Task: estimate the hybrid DFT (HSE06) result for tetragonal Ga$_{2}$GeSe (I$\bar{4}$2d).
Answer: hole Fermi surface complexity factor (HSE06) 1.7, m$_{h}$* in the lightest direction (HSE06) 0.58 m_0, HSE06 hole effective mass along the heaviest direction 0.59 m_0, minimum vertical separation between the two highest valence bands near the VBM (HSE06) 0.01 eV, assured hole Fermi surface complexity factor (HSE06) 1.7 and assured m*$_{DOS}$,h (HSE06) 0.83 m_0

Q: What does the study of adsorption in HSE06+D4 (starting from r2SCAN's structures) give for the (001) surface of stannite Cu2ZnSiTe4 (I-42m)?
A: The adsorption energy of sulfur from HSE06 with the D4 dispersion correction is 0.52 eV.